Computed values

With HISS, we obtain for Te on Si's site in diamond cubic Si [Fd-3m] (net spin 1 μB at charge +1 and 0 μB at charge 0) an offset ΔQ of the potential energy curve minima for charge states +1 and 0 of 0.29 amu^½ Å and a largest atomic displacement between the +1 and 0 charge states of 0.02 angstrom.